dissociative ionization of gaseous MoF₅(NiPr₂) by electron impact to give MoF₅, rearranged NiPr₂⁺ and 2 outgoing electrons; B2GP-PLYP-D3(BJ)//ωB97X-D3(BJ) (remark: not checked against measurements); thermochemical onset at 0 K: 6.98 eV
GaAlAs₂:O (P-4m2, 6.25% of As sites, [O] = 1.4×10²¹ cm⁻³), ordered alloy, periodic array of neutral dopants, at the undoped r2SCAN lattice, site symmetry mm2, no spin-orbit coupling; TASK on r2SCAN geometries (remark: not checked against measurements; another form is close in energy, and other methods may prefer it); computed mean energy of the 2nd-lowest spin-majority impurity band within the band gap above the VB edge: 1.76 eV; computed bottom of the second majority-spin impurity band from the bottom of the gap, above the valence-band edge: 1.58 eV; computed maximum energy of the second-lowest majority-spin in-gap impurity band above the VBM: 1.99 eV; filling fraction of the second-lowest in-gap impurity band in the majority-spin channel: 0.0 %; O projection of the second majority-spin impurity band up from the bottom of the gap: 3 %; contribution of the neighbors of O to the second-lowest majority-spin impurity band in the gap: 49 %
interstitial O near the interface of amorphous HfO2 on amorphous InGa3Zn2O8, 0.2 Å into the amorphous InGa3Zn2O8 from interface 1, bonded to 1 Hf + 1 O + 1 Zn at charge 0, bonded to 1 Hf + 1 In + 1 Zn at charge -2, Fermi level at the VBM of amorphous InGa3Zn2O8, against O2 molecules; HISS (remark: one site in one model; not converged with the cell's size; not checked against measurements); E_f (q = 0): 0.96 eV
AlN(0001), with three F for every four top Al atoms, surface Al atom (bonded to 3 N and F; 1.8 Å below the adsorbate-free surface's top heavy atom; one of 2 alike) beside intact adsorbed H2S, coverage 1.00 per nm²; PBEsol ΔSCF on r2SCAN+rVV10 geometries (remark: its lab check passed, but had no case like this; the slab has an unscreened polarization field; the slab's own field lowers the top's lines by roughly 0.55 eV against the substrate's; its calibration, in a metal, may not carry over; a bond of the surface opens); Al 2p3/2 BE (vs. E_vac of the adsorbate-free surface, one-point calibration to experiment): 80.73 eV
Al1 Ga1 Sb2 (space group P4̄m2), substitutional vanadium on the Ga site, ordered compound, μi set to the pure elements; r2SCAN+rVV10 with HSE06 band edges (remark: not checked against measurements); defect formation enthalpy with the Fermi energy at midgap: 1.21 eV; most stable charge state with the Fermi level at midgap: 0.00 e
4H-SiC, substitutional Hg on the Si site, 4H polytype, charge 0, spin 1, on the hexagonal site of Si, about Cs symmetry, nucleus: C with 4 Si at 1.88 to 1.90 Å, 5.49 Å from the atom with the most spin, mean of 2 alike; DD-PBE0 on HSE06 geometries; A_iso(¹³C): 4.97 MHz; anisotropic ¹³C HFC A_aniso (A∥ = A_iso + 2A_aniso): 4.08 MHz; Voronoi atomic spin population ρ: 0.071 electrons
a shorted capacitor of wurtzite Al0.67Sc0.33N (0001) between Mo(110) electrodes, 8 cation planes thick, ordered alloy with zigzag chains of the rarer cation, at -2% biaxial strain, bcc Mo strained to fit the film, abrupt single-domain model; r2SCAN+rVV10 (remark: not checked against measurements; the electrode is strained by up to 6.3%); normal component of the zero-field polarization for the geometry of the film's central layers, measured from the centrosymmetric layered hexagonal structure: 122.1 μC cm⁻²; dielectric displacement at the film centre: 124.0 μC cm⁻²; out-of-plane strain ε33 at the film's midplane (reference: bulk at the same in-plane lattice): 0.3 %
amorphous-phase Ga₂O₃, O atom (bonded to 3 Ga; to 4 Ga without the defect; 1.97 Å from the defect) at an O vacancy (charge 0; the missing O was bonded to 3 Ga; nearest metals Ga at 2.1 Å, Ga at 2.1 Å, Ga at 2.3 Å, Ga at 3.0 Å and Ga at 3.2 Å); r²SCAN (remark: such values missed their lab check; a learned potential made the glass); ¹⁷O QCC (C_Q): 4.93 MHz; EFG asymmetry parameter η: 0.60
aqueous cleavage of the Si-O bond of Si(OH)F2-OH by F⁻ with NH4⁺, extra explicit H2O: 3, etchant: 1 mol/L, preassociated, mechanism: associative; ωB97M-V/SMD//B3LYP-D4 (remark: this method missed its lab check); Eel(reactant complex) − Eel(separated reactants): -59.8 kJ mol⁻¹; electronic energy of transition state 1 (silicon–fluorine bond formation) referenced to the infinitely separated reactants: -47.1 kJ mol⁻¹; electronic energy change from the separated reactants to the first intermediate (adduct): -88.0 kJ mol⁻¹; electronic energy of the transition state involving 2 hydrogen transfers (TS2) referenced to the infinitely separated reactants: -19.6 kJ mol⁻¹; E_elec rel. to isolated reactants (2nd intermediate, adduct): -29.4 kJ mol⁻¹; relative electronic energy of TS3 (Si–O scission with H transfer, separated reactants = 0): -17.0 kJ mol⁻¹
α-quartz SiO2 (space group P3221), Al on Si's site next to interstitial Na, in its lowest form at each charge; r²SCAN (remark: the supercell may bias an open shell's anisotropy; not checked against measurements); lowest principal value of the defect elastic dipole, q = +1, Fermi energy at the valence-band maximum (expansion positive): 0.3 eV; middle of the three eigenvalues of the elastic dipole P, charge state q = +1, Fermi level pinned at the VBM, P > 0 for expansion: 5.1 eV; highest principal component of the elastic dipole tensor, P_max (charge state +1, Fermi level at the valence band maximum, positive for expansion of the host): 11.0 eV
amorphous SiO2 between Ru(0001) electrodes with 1.1 more O per nm², O atom (bonded to 1 Si at 1.60 Å and 1 Ti at 1.82 Å with an angle of 155°; bonded to the added Ti; 3.8 Å into the amorphous SiO2 from the electrode's outer plane) at Ti on Si's site (2.6 Å into the amorphous SiO2 from the electrode's outer plane) in a stack; LAK ΔSCF on r2SCAN geometries (remark: atoms' shifts narrowly missed their lab check; one small model of the interface; the oxide's binding energies are probably too high); Fermi-level-referenced O 1s binding energy (calibrated with one measured line): 530.87 eV
the product complex of the gas-phase ligand exchange Hf(N(CH3)2)4 + AlH(CH3)2 → HfH(N(CH3)2)3 + Al(N(CH3)2)(CH3)2, singlet; PW6B95-D3(BJ)//ωB97X-D3(BJ) (remark: not checked against measurements); H − H(separated reactants) at 298 K: -163.0 kJ mol⁻¹
(100)-oriented Si₀.₅Ge₀.₅ (2×1 surface reconstruction, termination of 1 Cl/dimer atom), one impact of a neutral 25 eV Xe atom, normal-incidence trajectory, lateral offset 0.53 Å from Cl (2.0 Å above top) and 1.22 Å from Ge (at top), T = 0 K, depths from the top host atom (positive into the slab); r2SCAN molecular dynamics (remark: one trajectory, not a mean); potential energy gain after 97.4 fs: 10.48 eV; potential energy gain after 255.9 fs: 15.50 eV; potential energy gain after 423.9 fs: 11.67 eV; potential energy gain after 546.9 fs: 11.01 eV; potential energy gain after 693.9 fs: 9.42 eV
Zn at the Σ9 (114)[1-10] symmetric tilt grain boundary in fcc Ir, one solute atom per 1.25 nm²; r²SCAN (remark: this method missed its lab check); energy change on moving the solute from a substitutional site in bulk Ir to the most stable segregation site: -0.48 eV
Ga at the bcc Mo Σ5 (310)[001] symmetric tilt GB, areal solute density 1/0.78 nm⁻²; r²SCAN (remark: this method missed its lab check); energy change on moving the solute from a substitutional site in bulk Mo to the most stable segregation site: -0.38 eV
amorphous In-Ga-Zn-O (In:Ga:Zn = 2:1:2), In atom (bonded to 5 O; 3.68 Å from the defect) at an O vacancy holding one H (charge -1; as H on metal; the missing O was bonded to 2 In and 1 Ga; nearest metals Ga at 1.6 Å, In at 1.6 Å, In at 2.8 Å, Ga at 3.2 Å and Zn at 3.5 Å); HSE06 on r2SCAN geometries (remark: such values missed their lab check, which had only other elements; a learned potential made the glass; it may ionize in a larger cell; metals trap two of the electrons, and in HSE06 such forms are almost never as stable as charge +1); ¹¹⁵In NMR quadrupolar coupling parameter C_Q: -407 MHz
amorphous Ga-Zn mixed oxide with a molar Ga-to-Zn ratio of 2:1, O atom (bonded to 2 Ga and 2 Zn; 3.57 Å from the defect) at an O vacancy (charge 0; the missing O was bonded to 2 Ga and 2 Zn; nearest metals Zn at 2.1 Å, Ga at 2.2 Å, Ga at 2.2 Å, Zn at 2.3 Å and Ga at 3.5 Å); r²SCAN (remark: not checked against measurements; a learned potential made the glass; with the core hole its sign may differ); O 1s binding energy shift in the initial-state approximation, relative to the O mean in the pristine film: 0.17 eV; defect-induced initial-state shift in the O 1s binding energy of the same atom: 0.11 eV
amorphous In-Ga mixed oxide with a molar In-to-Ga ratio of 1:2, Ga atom (bonded to 4 O; to 5 O without the defect; 2.37 Å from the defect) at an O vacancy holding two H (charge 0; as two H on metals; the missing O was bonded to 3 Ga; nearest metals Ga at 1.9 Å, Ga at 2.3 Å, Ga at 2.4 Å, Ga at 2.9 Å and Ga at 3.0 Å); HSE06 on r2SCAN geometries (remark: such values missed their lab check; a learned potential made the glass); ⁷¹Ga QCC (C_Q): 30.8 MHz
second transition state in the aqueous cleavage of the Si-O bond of Si((CH2)3NH2)(OH)2-OSiH3 (a cluster model of a low-k film or a silane's monolayer) by H3PO4, 3 further explicit waters, etchant at 1 mol/L, associative path; at this point: Si-O breaks and H transfer; ωB97M-V/SMD//B3LYP-D4; Wiberg bond order between the central Si and the leaving O: 0.39; central Si atomic charge (IAO): 1.76 e; net atomic charge of the leaving O from IAO population analysis: -0.93 e
2H-WSe₂, defect pair of substitutional Cl on the Se site and H at an interstitial site, 2H polytype, at the measured lattice, charge -1, Cs symmetry, local vibrational mode: the 3rd highest of 3; RPBE; mode frequency (harmonic): 761 1/cm
NH₂/NH-terminated β-Si₃N₄(0001) (6.0 and 6.0 nm⁻², respectively), reaction N-H* + Zr(MeCp)2Me(OMe) → N-Zr(MeCp)2(OMe)* + CH4 (first ligand exchange), in-plane supercell area of 1.50 nm²; rev-vdW-DF2//r2SCAN+rVV10 (remark: not checked against measurements); adsorption energy prior to reaction (negative values indicate binding): -0.68 eV; ΔE from infinitely separated reactants to infinitely separated products: -0.98 eV; net energy change from isolated reactants to isolated products at the most favorable site examined: -1.28 eV; reaction energy ΔEr before product desorption, referenced to the separated reactants: -1.15 eV; volatile by-product desorption energy: 0.17 eV
Ga1 In1 O4 Zn1 (space group P2/m), defect pair of substitutional W on the In site and a Ga vacancy defect, Ga and Zn ordered in rows, charge -1, spin 1/2, on the In site with 6 O at a mean 2.19 Å, about C1 symmetry, nucleus: Ga with 5 O at 1.79 to 2.14 Å, 3.62 Å from the atom with the most spin; HSE06 (remark: sensitive to the k-mesh); Voronoi atomic spin population ρ: 0.003 electrons; Ns↑ − Ns↓ in the atom's PAW sphere: 0.001 electrons; integrated p spin density inside the atomic PAW sphere: 0.002 electrons; d-orbital spin population in the atom's PAW sphere: 0.001 electrons
non-crystalline SiO₂ on top of a single MoS₂ monolayer, Si atom (bonded to 4 O at 1.55 to 1.66 Å; 1.6 Å from the defect's centre; 2.4 Å into the amorphous SiO2 from the interface) at an O dangling bond (backed by one Si) (charge -1; 1.5 Å into the amorphous SiO2 from the interface) in a stack; HSE06 on HSE06+D3(BJ) geometries (remark: one small model of the interface); silicon partial atomic charge (IAO scheme, ground state): 1.77 e
Si vacancy near the Si₄O₅N₂/Si(001) interface, 3.4 Å from interface 1 into the Si, bonded to 4 Si atoms; TASK (remark: one site in one model; a nearby site is lower; a lower state of another sort isn't counted; not converged with the cell's size; a broken-symmetry spin state; the same calculation in HSE06 missed its lab check); effective correlation energy U_eff at charge state -1: 0.44 eV
Ir1 Si1 (space group Pnma), Fe diffusion by exchange with a vacancy, substitutional on the Ir site, paired with an Ir vacancy, b < a < c setting; r²SCAN (remark: not checked against measurements); vacancy–solute binding energy, positive for attraction: 0.03 eV
bare Ta(110), surface Ta atom (bonded to 10 Ta, and to C of the adsorbate; level with the adsorbate-free surface's top heavy atom) beside the adsorbed product of the step GaMe3 → GaMe2* + Me*, coverage 0.81 per nm²; r2SCAN+rVV10 (remark: the product may have lower forms); min. Ta-Ta bond distance: 2.80 Å; largest bonded Ta–Ta distance: 3.28 Å; Ta–C bond length to the adsorbate: 2.45 Å
precursor complex for gas-phase oxidative addition, Ir(Me-amd)(CO) + CH₃OH → IrH(Me-amd)(CH₃O)(CO), singlet; Me-amd: N,N'-dimethylacetamidinate; PW6B95-D3(BJ)//ωB97X-D3(BJ) (remark: not checked against measurements); H − H(separated reactants) at 298 K: -106.7 kJ mol⁻¹
Si(111), with one OH on each top Si atom, reaction O-H* + InMe3 → O-InMe2* + CH4 (first ligand exchange), in-plane supercell area of 1.15 nm²; transition-state theory on RPBE//r2SCAN+rVV10 (remark: r2SCAN+rVV10 missed its lab check on barriers); log10 reaction rate (s⁻¹ per free site, from the gas, 1 Torr, 100 °C): -10.8; log10 reaction rate (s⁻¹ per free site, from the gas, 1 Torr, 200 °C): -8.7; log10 reaction rate (s⁻¹ per free site, from the gas, 1 Torr, 300 °C): -7.4; log10 reaction rate (s⁻¹ per free site, from the gas, 1 Torr, 400 °C): -6.4
hexagonal La₂O₃ (space group P3̄m1), defect pair of substitutional Ge on the La site and substitutional N on the O site, q = +1, S = 1/2, 4-fold coordinated O site with a mean La–O distance of 2.39 Å, approximate C1 symmetry; DD-PBE0 on HSE06 geometries (remark: this charge is never the stable one); integrated spin density summed over all Ge sites: 0.00 electrons; integrated spin density summed over all La sites: 0.01 electrons; integrated spin density summed over all N sites: 0.82 electrons; integrated spin density summed over all O sites: 0.16 electrons
SiCl₃CH₃* → SiCl₂CH₃* + Cl* on the Si-terminated Mo₅Si₃(110) surface; r2SCAN+rVV10//rev-vdW-DF2 (remark: the same calculation in rev-vdW-DF2 missed its lab check); activation energy (Ea) relative to the adsorbed reactant state: 0.70 eV; energy of the activated complex relative to the reactant in the gas phase: 0.26 eV
monoclinic HfO₂ (space group P2₁/c), substitutional Ir on the Hf site, charge +2, spin 3/2, about C1 symmetry, nucleus: O with 1 Ir at 1.95 Å and 3 Hf at 2.28 to 2.57 Å, 1.95 Å from the atom with the most spin; HSE06 (remark: the ground state is unsure); integrated p spin density inside the atomic PAW sphere: 0.173 electrons
interfacial diffusion of Cl at the Cu(111)/β-Si₃N₄(0001) coincidence interface, 9:1 coincidence cell, rotation angle 0°, Si₃N₄ strained by -0.3% and -0.3%; PBEsol (remark: the same calculation in r2SCAN missed its lab check; an idealized interface); Ea along [1̄01], with any defect formation energy included: 1.55 eV; Ea along [12̄1], with any defect formation energy included: 1.55 eV